First-principles data

According to r2SCAN, Ca2AsPO7 [Cm] (remark: signs depend on the cell's orientation) has a Pockels coefficient (r42) of -0.37 pm/V, a Pockels coefficient (r13) of 0.28 pm/V, a Pockels coefficient (r51) of -0.16 pm/V and a Pockels coefficient (r33) of 0.05 pm/V.
According to r2SCAN, half-Heusler HfCoSb [F-43m] (remark: signs depend on the cell's orientation) has a Pockels coefficient (r41) of -0.48 pm/V.
At the r2SCAN level, Na2S4O6·2H2O [C2] (remark: signs depend on the cell's orientation) shows a Pockels coefficient (r43) of 2.45 pm/V, a Pockels coefficient (r63) of -0.87 pm/V, a Pockels coefficient (r41) of -0.79 pm/V, a Pockels coefficient (r12) of -0.61 pm/V, a Pockels coefficient (r32) of 0.55 pm/V and a Pockels coefficient (r61) of 0.40 pm/V.
At the r2SCAN level, MgTiIrGa [F-43m] (remark: signs depend on the cell's orientation) shows a Pockels coefficient (r41) of -0.73 pm/V.